DFT results

We ran MACE-MPA-0 (machine-learned potential) on monoclinic NbNiO<sub>4</sub> (C2/m) and found that its bulk modulus B is 141 GPa.